Calculated properties

Crystal, Theory, Remark, Result
the reaction HCOOH* → CHOH* + O* on Co(0001), optB88-vdW//rev-vdW-DF2, "the same calculation in rev-vdW-DF2 missed its lab check; the barrier may be far too high, as the path may not begin at the reactant's lowest pose", forward activation barrier from the adsorbed reactant 0.76 eV; transition-state energy relative to the gas-phase reactant 0.08 eV
reaction Ir(CH3C(O)CHC(CH2)O)(CO)2* → Ir(CO)2* + CH3C(O)CHC(CH2)O* on Si-terminated IrSi(011) (axes b < a < c), rev-vdW-DF2, this method missed its lab check; a bond is so stretched that an adsorbate may be little more than its pieces, forward activation barrier from the adsorbed reactant 0.48 eV